Task: estimate the PBE+D4 result for F4 Mg1 Zn1 (Cmmm, #65) (biaxial ε_∥ = -0.75%, (001) plane).
Answer: volume per atom 11.7 Å3/atom

Q: What does MACE-MPA-0 (machine-learned potential) give for Al2 In1 N5 Sc2 (R-3m, #166) (under uniaxial strain of +2% in the [0001] direction, other dimensions fixed)?
A: The elastic strain energy is 5.152 meV per atom and the uniaxial tensile stress (negative in compression) is 7.718 GPa.

Task: estimate the LAK result for Ni2 O1 Se1 (P4/mmm, #123) (at 2.5 GPa).
Answer: density of electronic states g(E) within roughly 0.2 eV on either side of the Fermi level 0.245 states/eV per atom, avg. Fermi velocity v_F 5.362 10⁵ m/s, spin polarization P close to the Fermi level -37.51 % and largest single-site spin moment (m_max) 1.591 μB

Q: What does GGA-PBEsol give for Cd1 Ge1 P1 Sb1 (R3m, #160)?
A: The crystal density is 5.243 g/cc, the mean nearest-neighbour distance is 2.532 Å, the lattice parameter along the a axis is 4.147 Å, the lattice constant c is 21.54 Å and the avg. NN distance at the Sb site (4 neighbors) is 2.716 Å.

Task: estimate the RPBE+D3(BJ) result for a sheet of Sn3MgO4 (+1.5% biaxial strain in its plane) (remark: doubtful).
Answer: ionisation energy 4.46 eV

Task: estimate the r²SCAN+rVV10 result for Ge1 Hf1 O8 Si2 (Pm, #6).
Answer: volume per atom 12.7 Å3/atom

Q: What does GGA-PBE give for K1 Li1 O6 Ta2 (R32, #155) (at 3 GPa)?
A: The calculated minimum vertical band gap is 2.593 eV.

Q: What does DFT-LDA give for w-BN?
A: The relative energy vs. the P63/mmc polymorph is -46.67 meV per atom.

Q: What does SevenNet-l3i5+D3(BJ) (machine-learned potential) give for Al1 As1 In2 Sb2 (P3m1, #156) (remark: without LO-TO splitting)?
A: The highest phonon wavenumber at q = 0 (without LO–TO splitting) is 339 cm^-1.

Q: What does GGA-PBEsol give for Mo1 O6 W1 (P4cc, #103) (biaxial ε_∥ = -1%, (001) plane)?
A: The lattice parameter along the a axis is 5.145 Å, the lattice constant c is 7.980 Å, the crystal density is 5.908 g/cc, the mean nearest-neighbour distance is 1.812 Å, the shortest O–neighbor distance in the first coordination shell is 1.714 Å and the largest O–ligand distance in the first coordination shell is 1.898 Å.

Q: What does GGA-PBE give for Hf1 O6 Sr2 Zr1 (P2_1/c, #14) (biaxial ε_∥ = +1.6%, (001) plane)?
A: The electron effective mass is 0.66 mₑ.

Task: estimate the PBE+D3(BJ) result for Al1 Sb1 Se2 Te1 (R3m, #160) (remark: without LO-TO splitting).
Answer: highest phonon wavenumber at q = 0 (without LO–TO splitting) 303 cm^-1

Task: estimate the GGA-PBEsol result for quartz (SiO2) (P3_221, #154) (uniaxial strain ∥ [0001]: -2%).
Answer: calculated band gap E_g 5.71 eV
In the lab, unstrained SiO2 (quartz, P3121) shows a band gap of 9.0 eV (approximate).

Task: estimate the WC result for Ni2 Si1 (Fm-3m, #225).
Answer: calculated band gap E_g 0.00 eV
Measurements on Ni2 Si1 (Pnma) find a band gap of 0 eV (metallic, no gap).

Q: What does PET-MAD-S 1.6 (machine-learned potential) give for Pb1 S6 Sr1 Ti2 (P4/mmm, #123) (at 2 GPa)?
A: The volume per atom is 21.2 Å3/atom.

Q: What does GGA-PBE give for Hf3 O8 Zr1 (C222, #21) (remark: doubtful: it includes the strain energy of another functional's geometry)?
A: The enthalpy of formation is -3.54 eV atom⁻¹.